Simulation summary

When YZn₆Sb in P4/mmm (in the unit cell of YPd₆Sb) is calculated with hybrid DFT (HSE06), the calculated band gap Eg is 0.0 eV.